Simulation summary

Au2 Rh1 Ru1 (No. 22) by WC → DOS within ~0.4 eV of EF 1.372 states/eV per atom, mixing energy relative to RhAu and RuAu in the I41/amd structure 25.92 meV atom⁻¹
HfTaRh2 (P-1) by r2SCAN → DOS within ~0.4 eV of EF 0.590 states/eV per atom, Hill-averaged shear modulus GH 51.15 GPa, isotropic Young's modulus in the Voigt–Reuss–Hill (VRH) scheme 142.0 GPa, maximum zone-centre vibrational frequency of the computational cell 211.1 cm⁻¹, Poisson's ratio (Voigt–Reuss–Hill average) 0.388, aggregate compressional wave velocity VP 4.479 km/s